According to PBE, the (001) LaNbO4 surface in No. 88 (8.8-Å-thick slab) has an ionization energy of 6.90 eV. According to PBE, the (110) thortveitite-type Cd2V2O7 surface (11.1-Å-thick slab) has a surface energy of 0.34 J/m². According to r2SCAN, a neutral Bi monovacancy in BiSbO4 in No. 65 (24-atom supercell, referenced to the pure elements) (remark: doubtful) has a formation energy of 5.53 eV. At the HSE06@PBE level, neutral antisite In on the Ga sublattice in InGaAl2O6 in No. 146 (supercell size: 40 atoms) shows a calculated widest gap near the Fermi level of 4.410 eV and a calculated gap between filled and empty levels of 4.410 eV. At the r2SCAN+rVV10 level, the (100) CaPd2As2 surface in No. 139 (8.6-Å-thick slab) shows a work function of 4.22 eV. At the PW91 level, LaMn2Ge in R-3m shows a calculated band gap of 0.00 eV. According to SevenNet-0+D3(BJ) (machine-learned potential), In3GaTeSe3 in No. 8 has a volume of 29.7 Å³ per atom. At the rev-vdW-DF2 level, a neutral C vacancy (site 1 of 2) in graphite (C) in P63/mmc (36-atom cell) (remark: doubtful: the moment doesn't fit the electron count, so bands are partly filled on this k-mesh) shows a calculated gap between filled and empty levels of 0.000 eV. According to r2SCAN, Pb9Cd3SeS5Te6 in Cm has a density of 7.608 g/cm³, a mean distance to the nearest neighbour of 3.013 Å, a lattice constant a of 7.554 Å, a lattice constant b of 13.09 Å, a lattice constant c of 14.38 Å and a β of the conventional cell of 100.1 °. According to RPBE+D3, the (010) Sb2SeTe2 surface in No. 8 (6.3-Å-thick slab) (remark: doubtful: it includes the strain energy of another functional's geometry) has a surface energy of 0.58 J/m². At the r2SCAN level, Ga2PSb in No. 6 shows a volume of 24.2 Å³ per atom. According to r2SCAN, a sheet of ScGe2SbSe5 in P3m1 (1 layer) (remark: doubtful) has an ionization energy of 6.40 eV. According to r2SCAN, neutral antisite Al on the Cu sublattice in PtNiCuAl3 in No. 99 (supercell size: 24 atoms) (remark: doubtful: a label or description may not fit the structure that was computed) has a mean outward shift of the defect site's first shell of neighbours of 0.016 Å. According to r2SCAN, TaWMo2S8 in No. 25 has a density of states within about 0.4 eV of the Fermi level of 0.253 states/eV per atom. According to PBE, a Sb atom occupying a Sn lattice site in Mg2SnSiN4 in No. 82 (1 of 4 replaced) has a calculated widest gap near the Fermi level of 1.757 eV and a calculated gap between filled and empty levels of 0.000 eV. According to PBEsol, the (110) surface of HfNiSi in F-43m (8.1 Å film) has a surface energy of 2.56 J/m².